According to transition-state theory on r2SCAN+rVV10 (no better than guessing on published processes), the initial uptake of PH3 with no inhibitor on Si(110), with one H on each top Si atom versus amorphous SiO2 with 4.1 OH per nm² (10 Pa precursor partial pressure) (remark: this method missed its lab check on sticking probabilities; first steps on ideal surfaces, not a film's selectivity; one patch of a glass that a learned potential made; the limits are for a further step that takes 1 s or no time; the slab has a lower form; this approach missed its lab check on selectivity) has a lower limit of log10 of the uptake rate on H-terminated Si(110) over that on SiO2 (400 °C) of 0.1, a lower limit of log10 of the uptake rate on H-terminated Si(110) over that on SiO2 (500 °C) of 0.1, a lower limit of log10 of the uptake rate on H-terminated Si(110) over that on SiO2 (600 °C) of 0.2, a upper limit of log10 of the uptake rate on H-terminated Si(110) over that on SiO2 (400 °C) of 5.5, a upper limit of log10 of the uptake rate on H-terminated Si(110) over that on SiO2 (500 °C) of 5.6 and a upper limit of log10 of the uptake rate on H-terminated Si(110) over that on SiO2 (600 °C) of 5.1.